| compound | symmetry | system | method | remark | result |
|---|---|---|---|---|---|
| AlAs | F-43m | slip by 1/2[1-10] on (111), in the glide set | LDA on r2SCAN geometries | not checked against measurements | unstable stacking-fault energy, also relaxed sideways 1336 mJ/m² |
| hexagonal Os | P63/mmc, hexagonal | glide on (0001) with slip vector 1/3[2-1-10] | PBEsol on r2SCAN geometries | not checked against measurements | unstable stacking fault energy γ_usf with relaxation only normal to the slip plane 2046 mJ/m² |
| cubic Si | Fd-3m, cubic | glide on (111) with slip vector 1/2[1-10], shuffle-set slip, 10×10²⁰ valence-band holes per cubic centimeter | PBEsol on r2SCAN geometries | not checked against measurements | unstable stacking-fault energy, also relaxed sideways 1343 mJ/m² |
| cubic ZnS | F-43m, cubic | glide on (111) with slip vector 1/2[1-10], glide set | PBEsol on r2SCAN geometries | not checked against measurements | unstable stacking-fault energy, also relaxed sideways 805 mJ/m² |
| cubic InAs | F-43m, cubic | glide on (111) with slip vector 1/2[1-10], shuffle plane, n-type with a carrier density of 10×10²⁰ cm⁻³ | HSE06 on r2SCAN geometries | not checked against measurements; the cell has little or no gap | unstable stacking fault energy γ_usf with relaxation only normal to the slip plane 713 mJ/m² |
| hexagonal CdS | P63mc, hexagonal | glide on (10-10) with slip vector 1/3[-12-10], interplanar spacing at the slip plane 2.35 Å, 2% biaxial tensile strain in the slip plane | PBEsol on r2SCAN geometries | not checked against measurements | unstable stacking fault energy γ_usf with relaxation only normal to the slip plane 637 mJ/m² |
| CuAl2 | I4/mcm | slip by [001] on (110), between atomic planes 1.35 Å apart | LDA on r2SCAN geometries | not checked against measurements | unstable stacking fault energy γ_usf with relaxation only normal to the slip plane 766 mJ/m² |
| Ni3Ga | Pm-3m | slip by 1/2[1-10] on (111), between atomic planes 2.04 Å apart | PBEsol on r2SCAN geometries | not checked against measurements | unstable stacking-fault energy, also relaxed sideways 441 mJ/m² |
| cubic AlP | F-43m, cubic | glide on (111) with slip vector 1/6[11-2], glide-set slip next to an existing ISF, twinning path | LDA on r2SCAN geometries | not checked against measurements | unstable stacking energy measured from the perfect lattice, with relaxation only perpendicular to the slip plane 1470 mJ/m²; γ at the end point of the slip curve, zero at the perfect crystal, atoms relaxed only perpendicular to the slip plane 8.1 mJ/m² |
| cubic GaP | F-43m, cubic | glide on (111) with slip vector 1/6[11-2], glide-set slip next to an existing ISF, twinning path | LDA on r2SCAN geometries | not checked against measurements | unstable stacking energy measured from the perfect lattice, with relaxation only perpendicular to the slip plane 1500 mJ/m²; γ at the end point of the slip curve, zero at the perfect crystal, atoms relaxed only perpendicular to the slip plane 34.4 mJ/m² |
| hexagonal AlN | P63mc, hexagonal | glide on (10-10) with slip vector 1/3[-12-10], interplanar spacing at the slip plane 1.78 Å, 2% biaxial tensile strain in the slip plane | PBEsol on r2SCAN geometries | not checked against measurements | unstable stacking fault energy γ_usf with relaxation only normal to the slip plane 2700 mJ/m² |
| hexagonal CdSe | P63mc, hexagonal | glide on (0001) with slip vector 1/3[2-1-10], on the shuffle plane | r²SCAN | not checked against measurements | unstable stacking fault energy γ_usf with relaxation only normal to the slip plane 500 mJ/m²; position of the unstable stacking fault as a fraction of the slip vector (normal relaxation only) 0.5; maximum restoring stress, relaxation along the plane normal only 3.92 GPa |
| cubic TiC | Fm-3m, cubic | glide on (110) with slip vector 1/2[1-10], 3% out-of-plane compression, with work against the resulting constant stress counted in the energy | RPBE on r2SCAN geometries | not checked against measurements | unstable stacking fault energy γ_usf with relaxation only normal to the slip plane 2864 mJ/m² |
| TiN | Fm-3m | slip by 1/2[1-10] on (111) | RPBE on r2SCAN geometries | not checked against measurements | unstable stacking fault energy γ_usf with relaxation only normal to the slip plane 2060 mJ/m² |
| hexagonal ZnO | P63mc, hexagonal | glide on (0001) with slip vector 1/3[2-1-10], on the shuffle plane | PBEsol on r2SCAN geometries | not checked against measurements | unstable stacking-fault energy, also relaxed sideways 1013 mJ/m² |
| CaF2 | Fm-3m | slip by 1/2[110] on (001), between atomic planes 1.36 Å apart | r²SCAN | not checked against measurements | unstable stacking fault energy γ_usf with relaxation only normal to the slip plane 1177 mJ/m²; position of the unstable stacking fault as a fraction of the slip vector (normal relaxation only) 0.5; maximum restoring stress, relaxation along the plane normal only 8.61 GPa |
| hexagonal BeO | P63mc, hexagonal | [0001](10-10) slip, interplanar spacing 1.55 Å at the slip plane | r²SCAN | not checked against measurements; a relaxation didn't converge; the crystal came apart on this path, so it's no barrier to slip | unstable stacking fault energy γ_usf with relaxation only normal to the slip plane 3893 mJ/m²; position of the unstable stacking fault as a fraction of the slip vector (normal relaxation only) 0.48; maximum restoring stress, relaxation along the plane normal only 48.33 GPa |
| hexagonal Zr | P63/mmc, hexagonal | glide on (10-11) with slip vector 1/3[-12-10] | PBEsol on r2SCAN geometries | not checked against measurements | unstable stacking-fault energy, also relaxed sideways 601 mJ/m² |
| cubic CoSi2 | Fm-3m, cubic | glide on (111) with slip vector 1/2[1-10], interlayer gap 1.49 Å at the cut, equibiaxial compressive strain of 2% within the slip plane | LDA on r2SCAN geometries | not checked against measurements | unstable stacking fault energy γ_usf with relaxation only normal to the slip plane 2309 mJ/m² |
| Pt3Ti | Pm-3m | slip by 1/2[110] on (001), between atomic planes 1.96 Å apart | LDA on r2SCAN geometries | not checked against measurements | unstable stacking fault energy γ_usf with relaxation only normal to the slip plane 1024 mJ/m²; generalized stacking fault energy (GSFE) at the end of the slip path, relaxed only normal to the fault plane -18.4 mJ/m² |
| cubic TaC | Fm-3m, cubic | glide on (111) with slip vector 1/2[1-10] | PBEsol on r2SCAN geometries | not checked against measurements | unstable stacking-fault energy, also relaxed sideways 1705 mJ/m² |
| cubic Pt | Fm-3m, cubic | glide on (111) with slip vector 1/6[11-2], 2% biaxial tensile strain in the plane | RPBE on r2SCAN geometries | not checked against measurements | unstable stacking fault energy γ_usf with relaxation only normal to the slip plane 352 mJ/m²; generalized stacking fault energy (GSFE) at the end of the slip path, relaxed only normal to the fault plane 334 mJ/m² |
| cubic IrAl | Pm-3m, cubic | [001](110) slip, 3% out-of-plane tensile strain, with work against the resulting constant stress counted in the energy | RPBE on r2SCAN geometries | not checked against measurements | unstable stacking fault energy γ_usf with relaxation only normal to the slip plane 920 mJ/m² |
| cubic CuBe | Pm-3m, cubic | [001](110) slip | RPBE on r2SCAN geometries | not checked against measurements; the true top may lie between two points | unstable stacking-fault energy, also relaxed sideways 648 mJ/m² |
| Ag | Fm-3m | slip by 1/6[11-2] on (111), under 3% compressive strain along the plane's normal, counting the work against that constant stress | LDA on r2SCAN geometries | not checked against measurements | unstable stacking fault energy γ_usf with relaxation only normal to the slip plane 173 mJ/m²; generalized stacking fault energy (GSFE) at the end of the slip path, relaxed only normal to the fault plane 34.9 mJ/m² |
| hexagonal GaAs | P63mc, hexagonal | glide on (10-10) with slip vector 1/3[-12-10], interplanar spacing 2.31 Å at the slip plane | r²SCAN | not checked against measurements | unstable stacking fault energy γ_usf with relaxation only normal to the slip plane 1288 mJ/m²; position of the unstable stacking fault as a fraction of the slip vector (normal relaxation only) 0.5; maximum restoring stress, relaxation along the plane normal only 10.87 GPa |
| cubic RhAl | Pm-3m, cubic | glide on (110) with slip vector 1/2[1-11], ε_xx = ε_yy = −2%, with x and y in the plane | RPBE on r2SCAN geometries | not checked against measurements; the energy rises all the way to the end | unstable stacking fault energy γ_usf with relaxation only normal to the slip plane 1016 mJ/m² |
| cubic HfN | Fm-3m, cubic | glide on (110) with slip vector 1/2[1-10], 2% biaxial tensile strain in the plane | LDA on r2SCAN geometries | not checked against measurements | unstable stacking fault energy γ_usf with relaxation only normal to the slip plane 1499 mJ/m² |
| cubic InP | F-43m, cubic | glide on (111) with slip vector 1/2[1-10], shuffle-set slip, 10×10²⁰ valence-band holes per cubic centimeter | r²SCAN | not checked against measurements | unstable stacking fault energy γ_usf with relaxation only normal to the slip plane 974 mJ/m²; position of the unstable stacking fault as a fraction of the slip vector (normal relaxation only) 0.5; maximum restoring stress, relaxation along the plane normal only 7.88 GPa |
| WSi2 | I4/mmm | slip by 1/2[1-11] on (110), between atomic planes 2.20 Å apart, under 3% compressive strain along the plane's normal, counting the work against that constant stress | LDA on r2SCAN geometries | not checked against measurements | unstable stacking fault energy γ_usf with relaxation only normal to the slip plane 2707 mJ/m² |
| cubic RuAl | Pm-3m, cubic | glide on (112) with slip vector 1/2[11-1] | PBEsol on r2SCAN geometries | not checked against measurements | unstable stacking fault energy γ_usf with relaxation only normal to the slip plane 1264 mJ/m²; generalized stacking fault energy (GSFE) at the end of the slip path, relaxed only normal to the fault plane 1007 mJ/m² |
| tetragonal TaAl3 | I4/mmm, tetragonal | glide on (112) with slip vector 1/2[11-1], interplanar spacing 2.29 Å at the slip plane | RPBE on r2SCAN geometries | not checked against measurements | unstable stacking fault energy γ_usf with relaxation only normal to the slip plane 1634 mJ/m² |